First-principles data

ScIn2AlN4 [Amm2], neutral In vacancy, 32-atom cell by DFT (r2SCAN) -> net spin magnetization integrated over the cell 3 Bohr magnetons, max. atomic spin moment m_s 0.695 Bohr magnetons
Cs2I4InRb [P2/m, No. 10], Te_I (next to 3 Cs, 1 In and 2 Rb), 1 in every 16 substituted by MVS -> net spin magnetization integrated over the cell 1 Bohr magnetons, max. atomic spin moment m_s 0.356 Bohr magnetons
Cl2CsF2K [I4mm, No. 107], neutral V_Cl (5-fold site), supercell size: 30 atoms by DFT (PBEsol) -> net spin magnetization integrated over the cell 1 Bohr magnetons, max. atomic spin moment m_s 0.495 Bohr magnetons
Ca2Nb2O7 [C2/m, No. 12], Na_Ca, 1 in every 6 substituted by DFT (r2SCAN) -> net spin magnetization integrated over the cell 1 Bohr magnetons, max. atomic spin moment m_s 0.138 Bohr magnetons
MgAl2O4 [Cmcm], Pd substituting for Al, 1 in 12 by r2SCAN+D3(BJ) -> net spin magnetization integrated over the cell 1 Bohr magnetons, max. atomic spin moment m_s 0.600 Bohr magnetons
TiAl2Cl8 [C2/c], Nb substituting for Ti, 1 in 4 by rVV10 -> net spin magnetization integrated over the cell 9 Bohr magnetons, max. atomic spin moment m_s 2.057 Bohr magnetons
zinc-blende GaAs [F-43m], Ta substituting for Ga, 1 in 16 by DFT (r2SCAN) -> net spin magnetization integrated over the cell 2 Bohr magnetons, max. atomic spin moment m_s 0.908 Bohr magnetons
ferroelectric H2O4PRb, neutral V_H, supercell size: 32 atoms by DFT (PBEsol) -> net spin magnetization integrated over the cell 1 Bohr magnetons, max. atomic spin moment m_s 0.347 Bohr magnetons
YCoC [P42/mmc], N substituting for C, 1 in 8 by DFT (PBEsol) (remark: doubtful) -> net spin magnetization integrated over the cell 0.000 Bohr magnetons
H6IrNaRa [F-43m, No. 216], neutral Ir_Na, supercell size: 36 atoms by DFT (r2SCAN) -> net spin magnetization integrated over the cell 2 Bohr magnetons, max. atomic spin moment m_s 1.760 Bohr magnetons
cubic HfO7V2 [Pa-3, No. 205], Lu_Hf, 1 in every 4 substituted by DFT (PBEsol) -> net spin magnetization integrated over the cell 1 Bohr magnetons, max. atomic spin moment m_s 0.053 Bohr magnetons
CrF6Ge2 [P-1, No. 2], neutral V_F (site 2 of 3), supercell size: 36 atoms by r2SCAN+rVV10 -> net spin magnetization integrated over the cell 15 Bohr magnetons, max. atomic spin moment m_s 3.322 Bohr magnetons
Bi2O6Sr [P-31m, No. 162], Ru_Bi, 25% Ru doping by r2SCAN+SOC -> net spin magnetization integrated over the cell 2.989 Bohr magnetons, max. atomic spin moment m_s 1.966 Bohr magnetons, largest absolute orbital contribution to an atom's magnetic moment 0.026 Bohr magnetons
RbSbS2 [P-1], As substituting for S (site 4 of 4), 1 in 16 by r2SCAN+D3(BJ)-ATM -> net spin magnetization integrated over the cell 1 Bohr magnetons
Cr2CoGaO6 [R3], Ni substituting for Co, 14.3% Ni by optB86b-vdW+SOC (remark: doubtful) -> net spin magnetization integrated over the cell 38.99 Bohr magnetons, max. atomic spin moment m_s 2.772 Bohr magnetons, largest absolute orbital contribution to an atom's magnetic moment 0.118 Bohr magnetons
O5SiSr3 [P4/ncc, No. 130], Ir_Sr (6-fold site), 1 in every 12 substituted by DFT-LDA -> net spin magnetization integrated over the cell 0.999 Bohr magnetons, max. atomic spin moment m_s 0.667 Bohr magnetons
LuO8Ta2Y [C2, No. 5], Mo_Ta (site 1 of 2), 1 in every 4 substituted by DFT (PBEsol) -> net spin magnetization integrated over the cell 1 Bohr magnetons, max. atomic spin moment m_s 0.751 Bohr magnetons
SeSr6Te5 [C2/m, No. 12], neutral V_Te (site 1 of 3), supercell size: 36 atoms by DFT (r2SCAN) -> net spin magnetization integrated over the cell 0.000 Bohr magnetons, max. atomic spin moment m_s 0.000 Bohr magnetons
SrSiO3 [Pm-3m], Mn substituting for Si, 1 in 8 by DFT (PBEsol) -> net spin magnetization integrated over the cell 3 Bohr magnetons, max. atomic spin moment m_s 2.374 Bohr magnetons
Ba2CaO6Pd3 [Fmmm, No. 69], Ga_Pd (site 2 of 2), 1 in every 6 substituted by TASK -> net spin magnetization integrated over the cell 1 Bohr magnetons, max. atomic spin moment m_s 0.650 Bohr magnetons
AuCs2H5 [I4mm, No. 107], Ba_Cs, 1 in every 8 substituted by DFT (PBEsol) (remark: doubtful: the moment doesn't fit the electron count, so bands are partly filled on this k-mesh) -> net spin magnetization integrated over the cell 0.550 Bohr magnetons, max. atomic spin moment m_s 0.029 Bohr magnetons
škáchaite (C2CaCoO6), neutral V_Co, supercell size: 40 atoms by r2SCAN+rVV10 -> net spin magnetization integrated over the cell 11 Bohr magnetons, max. atomic spin moment m_s 3.000 Bohr magnetons
AgBC4N4 [P-43m, No. 215], Mo_Ag, 1 in every 4 substituted by rev-vdW-DF2 -> net spin magnetization integrated over the cell 0.999 Bohr magnetons, max. atomic spin moment m_s 0.417 Bohr magnetons
At2Sn, In_Sn in a sheet, 1 in every 12 substituted by SOGGA -> net spin magnetization integrated over the cell 1 Bohr magnetons, max. atomic spin moment m_s 0.265 Bohr magnetons
C4HfSiTi2 [P3m1, No. 156], In_Ti (site 1 of 2), 1 in every 8 substituted by DFT (r2SCAN) -> net spin magnetization integrated over the cell 1 Bohr magnetons, max. atomic spin moment m_s 0.114 Bohr magnetons
Al2As3In4P3 [P3m1, No. 156], Fe_Al (site 1 of 2), 1 in every 8 substituted by MGGAC -> net spin magnetization integrated over the cell 5 Bohr magnetons, max. atomic spin moment m_s 3.790 Bohr magnetons
F8Ge2V [C2/m, No. 12], neutral Vac_F (next to 1 V), supercell size: 33 atoms by rVV10 -> net spin magnetization integrated over the cell 4 Bohr magnetons, max. atomic spin moment m_s 1.093 Bohr magnetons
powellite (CaMoO4), vanadium on the molybdenum site, 1 in every 8 substituted by r2SCAN+D3(BJ)-ATM -> net spin magnetization integrated over the cell 1 Bohr magnetons, max. atomic spin moment m_s 0.201 Bohr magnetons
Cu3Fe4O12Tm [Im-3, No. 204], neutral V_Fe, supercell size: 40 atoms by hybrid DFT (HSE06) -> net spin magnetization integrated over the cell 14 Bohr magnetons, max. atomic spin moment m_s 1.975 Bohr magnetons
CsNbO8P2 [C2/m, No. 12], Br_O (site 3 of 3), 1 in every 24 substituted by DFT (PBEsol) -> net spin magnetization integrated over the cell 1 Bohr magnetons, max. atomic spin moment m_s 0.314 Bohr magnetons
chalcopyrite ZnSiP2 [I-42d], Ni substituting for Zn, 1 in 8 by AM05 (remark: doubtful: the moment doesn't fit the electron count, so bands are partly filled on this k-mesh) -> net spin magnetization integrated over the cell 1.333 Bohr magnetons, max. atomic spin moment m_s 0.625 Bohr magnetons
Cs2KTiF6 [Fm-3m], neutral Cs vacancy, 30-atom cell by hybrid DFT (HSE06) -> net spin magnetization integrated over the cell 2 Bohr magnetons, max. atomic spin moment m_s 0.672 Bohr magnetons